When B2 RuAl in Pm-3m is calculated with DFT-PBE (remark: doubtful), the mean Fermi speed is 5.492 10⁵ m/s.

We ran DFT-PBE on monoclinic ZrTi3Si3Ge in Pm (biaxial ε_∥ = -1.6%, (001) plane) and found that its density of states within about 0.2 eV of the Fermi energy is 0.315 states/eV per atom, its E_strained − E_unstrained is 6.675 meV/atom and its average in-plane stress (σ_xx + σ_yy)/2 (tensile > 0) is -4.189 GPa.

We ran DFT-PBEsol on altaite (PbTe) (1.5 GPa) and found that its lattice constant a is 6.376 angstrom, its ρ is 8.579 g/cc, its average nearest-neighbor distance is 3.188 angstrom, its distance from lead to the closest atom in its first coordination shell is 3.188 angstrom, its first-shell Pb bond distance (max.) is 3.188 angstrom and its ΔV/V is -3.071 %. When PbTe (altaite, Fm-3m) at ambient pressure is measured, the density is 8.16 g/cm³ (293 K). When PbTe (fcc, Fm-3m) at ambient pressure is measured, a = 6.454 Å (298 K).

When hexagonal CrN in P-6m2 is calculated with r2SCAN+rVV10, the density of states within about 0.2 eV of the Fermi energy is 0.659 states/eV per atom and the mean Fermi speed is 3.503 10⁵ m/s.

When zinc-blende ZnS is calculated with DFT-HSE06, the computed VBM–CBM gap is 3.24 eV. Experiment gives it a band gap of 3.6 eV (sphalerite).

We ran MACE-MPA-0 (machine-learned potential) on La2ScYO6 in P21/c and found that its formation energy per atom is -3.65 eV/atom.

When NbMo3S8 in P-6m2 (+3% biaxial strain in the (0001) plane) is calculated with PBE+D3(BJ), the lattice strain perpendicular to the (0001) planes is -0.830 %.

We ran SevenNet-l3i5 (machine-learned potential) on VCrSe2 in C2/m (+1% biaxial strain in the (001) plane) (remark: doubtful) and found that its E_strained − E_unstrained is 1.688 meV/atom and its average in-plane stress (σ_xx + σ_yy)/2 (tensile > 0) is 1.503 GPa.